compound; symmetry; functional; result
triclinic O6SrW2; P1; r2SCAN+U; density 7.73 g/cm3
monoclinic double perovskite HfLa2MgO6; -; r²SCAN; "density 7.28 g/cm3; energy above the convex hull of competing phases -3 meV/atom; atomization energy per atom 6.93 eV per atom"
Mo5GeB2; I4/mcm; r²SCAN; "density 9.27 g/cm3; energy above the convex hull of competing phases 25 meV/atom; atomization energy per atom 5.85 eV per atom; D(E_F) 0.59 per eV per atom"
orthorhombic OsSb3Th; Pbcm; r²SCAN; "density 10.50 g/cm3; atomization energy per atom 4.83 eV per atom; D(E_F) 0.48 per eV per atom"
tetragonal BaBiHMg; P4/nmm; r²SCAN; "density 5.77 g/cm3; energy above the convex hull of competing phases 12 meV/atom; atomization energy per atom 2.88 eV per atom"
hexagonal Lu2N4Ta3; P63/mmc; r²SCAN; "density 13.92 g/cm3; energy above the convex hull of competing phases 205 meV/atom; atomization energy per atom 7.11 eV per atom; D(E_F) 0.20 per eV per atom"
orthorhombic La4N5Ru; Immm; r2SCAN+rVV10; "density 7.28 g/cm3; energy above the convex hull of competing phases 3 meV/atom; atomization energy per atom 6.10 eV per atom; D(E_F) 0.22 per eV per atom"
monoclinic Na3Se7Zr4; C2/m; r²SCAN; "density 5.34 g/cm3; energy above the convex hull of competing phases 77 meV/atom; atomization energy per atom 4.59 eV per atom; D(E_F) 0.38 per eV per atom"